| Crystal | Symmetry | System | Functional | Remark | WF [eV] |
|---|---|---|---|---|---|
| SnGeBi4Se8 | Cm | sheet, 2 layers | r2SCAN+D3(BJ) | doubtful: the k-mesh, or the interpolation on it, may be too coarse | 5.74 |
| intermetallic NiAg2Zn5(100) surface | I4/mmm, #139 | 10.0 Å film | HSE06 hybrid DFT | - | 4.26 |
| lanthanum thallium iodide LaTlI | - | neutral I_Tl defect in a sheet, 24-atom cell | r2SCAN meta-GGA | doubtful | 4.08 |
| CrSeBr | - | Sb substituting for Se in a sheet, 1 in 12 | DFT (PBEsol) | doubtful | 5.45 |
| intermetallic W3Al8(100) surface | C2/m, #12 | 13.4 Å film | HSE06 hybrid DFT | - | 4.11 |
| MoRu6Al5 | Immm | (001) surface, 19.0 Å film | DFT-LDA | - | 4.76 |
| intermetallic Yb3Co(100) surface | Pnma, #62 | 3.6 Å film | r2SCAN+SOC | - | 2.51 |
| zirconium tantalum silicide Zr3TaSi2 | Fmm2, #42 | (110) slab, 4.5 Å film | DFT (PBEsol) | - | 3.75 |
| intermetallic MoCr4(100) surface | I4/m, #87 | 6.5 Å film | MS0 | - | 4.40 |
| Ta4Nb5 | I4/mmm | (100) surface, 9.8 Å film | DFT (PBEsol) | - | 3.73 |
| intermetallic Pt4CuGa(100) surface | C2/m, #12 | 11.0 Å film | r2SCAN meta-GGA | - | 5.58 |
| intermetallic ZrCoNiSn(110) surface | F-43m, #216 | 8.8 Å film | HSE06 hybrid DFT | - | 3.90 |
| intermetallic VNiGa(110) surface | I4mm, #107 | 15.1 Å film | DFT (PBEsol) | - | 4.50 |
| TiCu2Al4 | R3m | (11-20) surface, 7.0 Å film | r2SCAN meta-GGA | - | 3.96 |
| intermetallic La3RuIn | - | (10-10)-oriented film, about 13 Å thick (on the ordered crystal's own axes) | BLYP | - | 1.92 |
| Ti2TaMo3 | P3m1 | (11-20) surface, 9.1 Å film | r2SCAN meta-GGA | - | 4.63 |
| Ta3Nb2Fe | Cmmm | (010) surface, 13.5 Å film | r2SCAN meta-GGA | - | 4.65 |
| intermetallic BaAgBi(11-20) surface | P-6m2, #187 | 12.2 Å film | N12-SX | - | 3.11 |
| intermetallic Ca6ZnGa(100) surface | I4/mmm, #139 | 5.2 Å film | HSE06 hybrid DFT | - | 2.98 |
| gold indium tin antimonide Au4In2SnSb | I4/mmm, #139 | (100) slab, 8.4 Å film | DFT (PBEsol) | doubtful | 4.41 |
| Pd5BiSe2 | I4/mmm | sheet, 1 layer | DFT-LDA | - | 4.93 |
| tin mercury selenide Sn5HgSe6 | C2/m, #12 | (010) slab, 18.8 Å film | optPBE-vdW | - | 4.56 |
| intermetallic V4Pt(10-11) surface | R-3m, #166 | 7.0 Å film | DFT (PBEsol) | - | 3.61 |
| MoZn3 | Pm-3m | (111) surface, 4.4 Å film | DFT (PBEsol) | - | 4.47 |
| intermetallic IrRhZnSn(110) surface | F-43m, #216 | 11.0 Å film | HSEsol | - | 4.99 |
| intermetallic HfTiMoNi(110) surface | P4mm, #99 | 9.0 Å film | HSE06 hybrid DFT | - | 4.05 |
| intermetallic Mg4IrCu2(0001) surface | R-3m, #166 | 21.1 Å film | TASK | - | 2.88 |
| Rh3Pt7 | C2/m | (100) surface, 13.7 Å film | r2SCAN meta-GGA | - | 4.86 |
| barium calcium tantalum oxide Ba2CaTaO6 | C2/m, #12 | (010) slab, 11.9 Å film | HSE06 hybrid DFT | - | 6.25 |
| intermetallic Au2Zn2Al(100) surface | Cmc2_1, #36 | 8.7 Å film | r2SCAN meta-GGA | - | 4.74 |
| MgPtPd4 | Cmmm | (010) surface, 11.6 Å film | r2SCAN meta-GGA | - | 4.92 |
| Hf4CN3(110) surface | P4/mmm, #123 | 11.3 Å film | DFT (PBEsol) | - | 2.52 |